PBE run on PtCo2NiSi8 in R3m finished: D(E) averaged from about 0.4 eV below to about 0.4 eV above EF = 0.233 states/eV per atom